| crystal | space group | theory | result |
|---|---|---|---|
| BiAlTeO6 | P312 | r2SCAN | conduction-band effective mass parallel to the ab plane 0.65 mₑ; electron effective mass along c 0.83 mₑ |
| Rb2AuBrF8 | Immm | r2SCAN | electron DOS effective mass 38 mₑ; effective density of states in the conduction band at 300 K 5.8e+21 cm⁻³; energy offset of the second conduction band from the first 1.21 eV; hole effective mass 5.1 mₑ; density of states effective mass of holes 7.7 mₑ; Nv at 300 K 5.4e+20 cm⁻³ |
| CmClF2 | Cmcm | r2SCAN | hole effective mass along c 1.7 mₑ; effective mass of holes in the a direction 9.5 mₑ; effective mass of holes in the b direction 20 mₑ |
| TlAc2CoO6 | P4mm | r2SCAN+U | average net Bader charge per Tl atom 1.51 e; average net Bader charge per Co atom 1.65 e; average net Bader charge per Ac atom 2.28 e; average net Bader charge per O atom -1.29 e |
| La3Mg2Al | P4/mmm | r2SCAN | mean Bader atomic volume of lanthanum 30.0 Å3; mean Bader atomic volume of magnesium 29.3 Å3; mean Bader atomic volume of aluminum 33.2 Å3 |
| La4RhIn3 | P4/mmm | r2SCAN | unscreened Drude ħω_p 3.41 eV; lowest of the three principal unscreened plasma energies 2.39 eV; lowest plasmon energy ħω_pl 11.33 eV; Q_LSP (−ε′/ε″) at 633 nm 0.10; solar absorptance at zero transmittance 41 %; visible transmittance T_vis at a film thickness of 10 nm 23 % |
| Sc3Au4Si2 | C2/m | r2SCAN | elastic stiffness constant C11 173 GPa; elastic stiffness constant C12 109 GPa; elastic stiffness constant C13 88.6 GPa; elastic stiffness constant C22 241 GPa; elastic stiffness constant C23 99.1 GPa; elastic stiffness constant C33 152 GPa |
| TiNiIr | P6_3/mmc | r2SCAN | average net Bader charge per Ti atom 1.55 e; average net Bader charge per Ni atom -0.41 e; average net Bader charge per Ir atom -1.14 e |
| AgMgRuF6 | P-31c | r2SCAN | electron DOS effective mass 10 mₑ; effective density of states in the conduction band at 300 K 8.4e+20 cm⁻³; energy separation to the next conduction band of the same spin 0.00 eV; exchange splitting between the conduction band minima of the two spin channels 1.38 eV; hole effective mass 9.6 mₑ; density of states effective mass of holes 9.4 mₑ |
| wilkmanite (Ni3Se4) | C2/m | r2SCAN | volume-normalised absorption cross-section of a small spherical particle in water over 400–700 nm 24 μm²/μm³; volume-normalised absorption cross-section of a small spherical particle in water over 700–1350 nm 4.8 μm²/μm³ |
| Sr3Y4S8 | C2/m | r2SCAN+rVV10 | ρλ along the worst axis 34.3 ×10⁻¹⁶ Ω m² |
| Nb3P2 | Pnma | r2SCAN | partial DOS of Nb 4d states at EF per eV and Nb atom 0.75; partial DOS of P 3p states at EF per eV and P atom 0.085 |
| K2CuUCl8 | P2/m | r2SCAN+U | size of the Cu NMR quadrupolar coupling CQ 26.2 MHz; position of the highest-frequency peak in the copper NQR spectrum 13.1 MHz |
| Ba2YbInSe5 | Cmc21 | r2SCAN+rVV10 | mean atomic volume 29.4 A^3/atom |
| CaYCo2Si4 | Amm2 | r2SCAN | unscreened Drude ħω_p 4.39 eV; lowest of the three principal unscreened plasma energies 2.71 eV; lowest plasmon energy ħω_pl 16.81 eV; Q_LSP (−ε′/ε″) at 633 nm 0.03; solar absorptance at zero transmittance 47 %; visible transmittance T_vis at a film thickness of 10 nm 42 % |
| Cu2C5NH4SCl | Pc | r2SCAN | size of the S NMR quadrupolar coupling CQ 28.6 MHz; position of the highest-frequency peak in the sulfur NQR spectrum 14.6 MHz; zz component of the Cl electric-field-gradient tensor in its principal axis system 7.31 ×10²¹ V/m²; asymmetry parameter of the electric field gradient at Cl 0.77; size of the Cl NMR quadrupolar coupling CQ 14.4 MHz; position of the highest-frequency peak in the chlorine NQR spectrum 7.90 MHz |